Task: estimate the r²SCAN result for Zr<sub>5</sub>C<sub>4</sub> in R-3m.
Answer: volumetric mass density 6.38 g/cm3, decomposition energy (negative if stable) 51 meV atom⁻¹, cohesive energy (E<sub>coh</sub>) 7.44 eV per atom and density of states at the Fermi level 0.36 per eV per atom

Task: estimate the the study of doping limits (r²SCAN+rVV10, against HSE06's band edges) result for CuIn<sub>3</sub>P<sub>2</sub>Te<sub>2</sub> in P-4m2.
Answer: n-type dopability limit below the conduction-band minimum (CBM) 0.10 eV, E<sub>F</sub> − E<sub>V</sub> at the p-type doping limit 0.06 eV and lower of the two doping limits, each measured into the gap from its band edge 0.06 eV

Q: What does derived from HSE06, and from the study of doping limits (r²SCAN, against HSE06's band edges) give for Zn<sub>2</sub>Ge<sub>2</sub>AsP<sub>3</sub> in C2?
A: The doping-limit window width is 1.52 eV.

Q: What does r²SCAN+rVV10 give for CaNi<sub>4</sub>Zn in P-6m2?
A: The elongation of the equilibrium crystal shape is 1.14, the equilibrium crystal shape (ECS) flatness is 1, the area fraction of the dominant facet family in the Wulff shape is 29 %, the average surface energy of the equilibrium crystal shape is 1.852 J/m2, the formation energy at a particle size of 5 nm is 0.042 eV per atom and the equilibrium crystal shape (ECS) sphericity Ψ is 0.97.

Q: What does a hydrogen-like model (on r²SCAN+rVV10's band mass) give for the point defect Li<sub>i</sub> in ordered ZnTe<sub>0.75</sub>Se<sub>0.25</sub> in P-43m (remark: a hydrogen-like estimate)?
A: The defect donor level below the conduction band edge is 0.02 eV and the deepest defect level measured from the nearest band edge is 0.02 eV.

Q: What does RPBE against the same structure relaxed again give for monoclinic cobalt monogermanide in C2/m (compare: structure)?
A: The E − E<sub>ref</sub> (RPBE, ref: lower-energy structure in the trial report) is 4 meV atom⁻¹.

Q: What does r²SCAN+rVV10 give for MgHg2Se2S in Cmc21?
A: The static dielectric constant κ is 14.1.

Q: What does r²SCAN+rVV10 give for BaIrAl<sub>3</sub> in Imma?
A: The average volume per atom is 22.1 Å³/atom.

Task: estimate the LDA result for the W<sub>3</sub>Si<sub>4</sub> (0 0 1) surface in I4/mmm.
Answer: γ<sub>surf</sub> 2.78 J/m2

Task: estimate the r²SCAN result for the neutral point defect v<sub>Ba</sub> in BaAg<sub>2</sub>Sn<sub>2</sub> in I4/mmm.
Answer: change in total supercell magnetisation on introducing a vacancy 0.00 Bohr magnetons

Q: What does r²SCAN give for TmNb<sub>2</sub>B<sub>6</sub> in P6/mmm?
A: The bulk modulus K is 252 GPa.

Task: estimate the r²SCAN result for KNi2S2 in P-3m1.
Answer: bulk modulus K 63 GPa

Task: estimate the r²SCAN result for SrLaH5 in I41md.
Answer: volumetric mass density 4.20 g/cm3, decomposition energy (negative if stable) 8 meV atom⁻¹ and cohesive energy (E<sub>coh</sub>) 3.16 eV per atom

Q: What does HSE06 give for orthorhombic dicalcium germanide?
A: The theoretical VBM–CBM gap is 0.74 eV.

Q: What does r²SCAN give for the (001) surface of Hf3Cu4 in I4/mmm?
A: The γ<sub>surf</sub> is 1.98 J/m2.

Q: What does r²SCAN+U give for Sc<sub>3</sub>MoO<sub>6</sub> in R-3?
A: The elongation of the equilibrium crystal shape is 1, the equilibrium crystal shape (ECS) flatness is 1.04, the average surface energy of the equilibrium crystal shape is 1.50 J/m2, the formation energy at a particle size of 5 nm is -3.280 eV per atom and the equilibrium crystal shape (ECS) sphericity Ψ is 0.94.

Task: estimate the r²SCAN+rVV10 result for SrPrEuNbO6 in P-1.
Answer: bulk modulus K 142 GPa

Q: What does HSE06 without dispersion (on r²SCAN+rVV10's structures) give for BiSnO<sub>2</sub>Cl in I4mm (scheme: MBD-FI, parts: layers)?
A: The E<sub>exf</sub> (HSE06, no dispersion) is 5.3 meV/Å².

Q: What does HSE06 give for Pb6Ta8O25 in C2?
A: The theoretical VBM–CBM gap is 0.86 eV.

Task: estimate the r²SCAN result for six-layer hexagonal barium ruthenate.
Answer: bulk modulus K 147 GPa

Task: estimate the r²SCAN+rVV10 result for Zr5Sn4 in P63/mcm.
Answer: formation energy per atom -0.69 eV per atom

Q: What does r²SCAN give for Fe<sub>3</sub>CoGa in R-3m?
A: The average volume per atom is 11.8 Å³/atom.

Task: estimate the r²SCAN+U result for Rb<sub>2</sub>WF<sub>6</sub> in I4/mmm.
Answer: formation energy per atom -2.94 eV per atom

Q: What does r²SCAN give for Ba<sub>6</sub>La<sub>2</sub>In<sub>4</sub>O<sub>15</sub> in Cc?
A: The volumetric mass density is 6.33 g/cm3, the decomposition energy (negative if stable) is 32 meV atom⁻¹ and the cohesive energy (E<sub>coh</sub>) is 5.30 eV per atom.